DFT results

[rVV10] TaVMoS6 (P3m1): volumetric mass density = 5.126 g/cm3, average nearest-neighbor distance = 2.441 Å, unit cell dimension a = 3.271 Å, length of lattice vector c = 18.18 Å, mean distance between the vanadium site and the 6 closest atoms = 2.398 Å